First-principles data

## h-boron nitride (P63/mmc), B-on-N antisite defect next to an Al-for-B substitution, at the measured lattice, charge +3, spin 1/2, about Cs symmetry, nucleus: B with 3 N at 1.42 to 1.51 Å, 2.55 Å from the atom with the most spin, mean of 2 alike
r2SCAN on HSE06 geometries results
remark: in a test radical the isotropic part was over 25% off the all-electron value
¹¹B Fermi contact term A_iso: 19.2 MHz
dipolar hyperfine coupling T of ¹¹B (A∥ = a_iso + 2T): 1.88 MHz